Calculated properties

Crystal	Space group	System	Method	Remark	Result
α-aluminium oxide	R-3c	Se_{O} defect, defect charge +4, off-center Se resembling an interstitial next to a vacancy, scattering by free carriers excluded, 1e20 defects per cm³	PBEsol (partly with r2SCAN force constants) + T-matrix and Boltzmann transport	the same calculation in r2SCAN missed its lab check on dopants that give free carriers; the defect's scattering is probably a little low	average rate of phonon scattering by defects at 2 THz from bond-stiffness changes alone 3.3 ns⁻¹; average rate of phonon scattering by defects at 3 THz from bond-stiffness changes alone 18 ns⁻¹; average rate of phonon scattering by defects at 4 THz from bond-stiffness changes alone 80 ns⁻¹; average rate of phonon scattering by defects at 6 THz from bond-stiffness changes alone 390 ns⁻¹; average rate of phonon scattering by defects at 8 THz from bond-stiffness changes alone 350 ns⁻¹; average rate of phonon scattering by defects at 12 THz from bond-stiffness changes alone 300 ns⁻¹
rhombohedral IGZO	R3m	Zr_{In} defect, modeled as ordered, q = +1 defects at 1E20/cm³, no phonon scattering by electrons or holes	PBEsol (partly with r2SCAN force constants) + T-matrix and Boltzmann transport	the same calculation in r2SCAN missed its lab check on dopants that give free carriers; the defect's scattering is probably a little low; the change in the bonds probably reaches beyond the atoms calculated; the real, disordered material conducts heat much less well	average rate of phonon scattering by defects at 0.5 THz from bond-stiffness changes alone 0.0031 ns⁻¹; average rate of phonon scattering by defects at 1 THz from bond-stiffness changes alone 0.049 ns⁻¹; average rate of phonon scattering by defects at 1.5 THz from bond-stiffness changes alone 0.29 ns⁻¹; average rate of phonon scattering by defects at 2 THz from bond-stiffness changes alone 1.6 ns⁻¹; average rate of phonon scattering by defects at 3 THz from bond-stiffness changes alone 17 ns⁻¹